Calculated properties

β-Si3N4 (P63/m), C on N's site next to a vacancy of N, in its lowest form at each charge by DFT-r2SCAN (remark: not checked against measurements) → transition level ε(0/1-) measured from the VBM 2.85 eV, shift per unit pressure of the (0/-1) defect level measured from the valence band edge, ET − EV 1 meV/GPa, pressure coefficient of the depth of the (0/-1) charge transition level below the conduction band edge 13 meV/GPa
surface reaction SiClI(a) → SiCl(a) + I(a) on the Si termination of hexagonal MoSi2(10-11) by optB88-vdW//rev-vdW-DF2 (remark: not checked against measurements; the surface itself rearranges) → ΔE_rxn (species adsorbed separately) -0.46 eV
zinc oxide (P63mc, No. 186), 1/3[-12-10](10-10) slip, cut between planes with d = 1.87 Å, hole carrier density 2×10²⁰ cm⁻³ by PBEsol on r²SCAN geometries (remark: not checked against measurements) → unstable SFE with out-of-plane relaxation only 1096 mJ/m²
SiO2 on 4H-SiC(0001) and (000-1) (model 3), O atom (bonded to 2 Si at 1.61 to 1.63 Å with an angle of 142°; 5.7 Å into the amorphous SiO2 from the interface at the Si face (0001) of 4H-SiC) in a stack by DFT-HSE06 (remark: one small model of the interface) → net charge on O from ground-state IAO population analysis -0.93 e
an N dangling bond (backed by two Si and one Ga) near the interface of Si3N4 on the polar faces of Al0.25Ga0.75N, 1.5 Å into the amorphous Si3N4 from interface 1, the metal face, (0001), of Al0.25Ga0.75N against Si3N4, total charge 0, reaction: N• + H2 → N-H + H by r²SCAN+rVV10 + transition-state theory with a kT/h prefactor (remark: one path at one site in one model; the released atom ends up bonded, not free; more than one step, with one saddle converged; not checked against measurements) → log10 kr (s⁻¹, ZPE-corrected, T = 125 °C) -13.1, log10 kr (s⁻¹, ZPE-corrected, T = 400 °C) -2.2
the gas-phase dissociative ionization e⁻ + BH(NH3) → BH⁺ + NH3 + 2 e⁻ by PBE0-D3(BJ)//ωB97X-D3(BJ) (remark: not checked against measurements; a ground state's spin is unsure) → thermodynamic threshold energy at 0 K 10.39 eV
dissociation of adsorbed AlH into adsorbed Al and H on Co(0001) by rev-vdW-DF2 (remark: this method missed its lab check; the saddle is mainly another motion than the bond's breaking) → transition-state energy relative to the adsorbed reactant 0.65 eV
amorphous InGaZnO4 (cooled at 3 K/ps), Ga atom (bonded to 5 O at 1.88 to 2.18 Å), defect-free, quenched sample 1 by LAK on r²SCAN geometries (remark: such values missed their lab check; a learned potential made the glass; the sign means little, as η is near 1) → nuclear quadrupole coupling constant C_Q of ⁷¹Ga -16.7 MHz